DFT results

Task: estimate the r2SCAN+rVV10 result for a single W adatom at a B step (with a triangular microfacet) of Ru(0001) (remark: the adatom is metastable, as it's lower once it enters or rearranges the surface; the program warned about an electronic state; the slab's magnetism may be an artefact).
Answer: energy at the step's foot relative to the terrace -0.783 eV

Q: What does r²SCAN give for a Ga atom (bonded to 5 O; 3.76 Å from the defect) at an O vacancy with one H 3.6 Å away (charge -1; as H on metal; the missing O was bonded to 1 In and 2 Ga; the metals nearest to the vacant site are In at 1.5 Å, Ga at 1.7 Å, In at 2.5 Å, Ga at 3.0 Å and Ga at 3.3 Å) in a-InGaO (In:Ga = 1:2) (remark: not checked against measurements; a learned potential made the glass; metals trap two of the electrons, and in HSE06 such forms are almost never as stable as charge +1; without the cell's charged background, about 0.2 eV higher per unit of positive charge; with the core hole its sign may differ)?
A: The initial-state Ga 1s binding-energy shift (relative to its element's mean in the defect-free film) is -0.03 eV and the initial-state Ga 1s binding-energy shift (relative to the same atom without the defect) is -0.29 eV.

Q: What does RPBE//rev-vdW-DF2 give for the reaction Al(CH$_3$)$_3$* → Al(CH$_3$)$_2$* + CH$_3$* on Rh(211) precovered with 1.7 acac per nm² (1.78 nm² cell, acac: acetylacetonate) (remark: an adsorbed state may be short-lived; it may split as it lands; only an estimate, as no saddle converged)?
A: The activation barrier from the adsorbed reactant is 0.29 eV.

Q: What does PBEsol ΔSCF on r2SCAN+rVV10 geometries give for a C atom (in C11H24N3Zr; bonded to H, 2 C and Zr) of reacted ZrCp(NMe2)3 (turned into C11H24N3Zr (with H from the slab, on Hf and O)) on hydroxylated monoclinic HfO$_2$ (001) facet with 7.6 μ-OH groups per nm² (adsorption density 0.95 nm⁻²) (remark: not checked against measurements; other products may be lower)?
A: The core-level C 1s binding-energy shift (relative to C bonded to H, 2 C and Zr in gaseous ZrCp(NMe2)3) is -1.27 eV.

Q: What does GGA-PBEsol give for antisite disorder in AuAl2 (Fm-3m) (long-range order parameter 0.00, where 1 is ordered and 0 random) (remark: the lattice partly rebuilt itself on relaxing; a cell changed shape, which a film might not allow; not fully relaxed)?
A: The shortest distance from Au to the nearest Au is 2.73 Å, the shortest distance from Au to the nearest Al is 2.42 Å and the shortest distance from Al to the nearest Al is 2.56 Å.

Q: What does DD-PBE0 on HSE06 geometries give for a defect pair of Ca at the Ga position and Cl at the O position (CaGa–ClO) in β-Ga$_2$O$_3$ (C2/m) (charge +1, spin 1/2, on the O site with 3 Ga at a mean 1.91 Å and the Ga site with 6 O at a mean 2.00 Å, about C1 symmetry, nucleus: Cl with 2 Ga at 2.24 to 2.41 Å and 1 Ca at 2.55 Å, part of the defect, 3.39 Å from the atom with the most spin)?
A: The quadrupole coupling eQVzz/h of ³⁵Cl is -20.3 MHz and the net spin on the atom (in its Voronoi cell) is 0.000 electrons.

Q: What does HSE06 give for a defect pair of As at the N position and Fe at the Ga position (AsN–FeGa) in α-GaN (charge +1, spin 2, about C3v symmetry, nucleus: Fe with 3 N at 1.91 Å and 1 As at 2.30 Å, part of the defect and with the most spin) (remark: transition-metal guests' couplings missed their lab check; may be spin-contaminated; the orbital term is left out, and may be large)?
A: The isotropic ⁵⁷Fe hyperfine coupling a is -10.7 MHz and the axial ⁵⁷Fe hyperfine coupling b (A∥ = a + 2b) is -2.90 MHz.

Q: What does HSE06 give for an O-vacancy center plus extra N in the near-interface region of the Al$_2$O$_3$/Si(001) structure (0.2 Å into amorphous Al$_2$O$_3$ from interface 1, the upper Si(001) face against Al$_2$O$_3$) (remark: one site in one model; this method missed its lab check)?
A: The transition level above valence band of Si (0/-1) is 0.16 eV.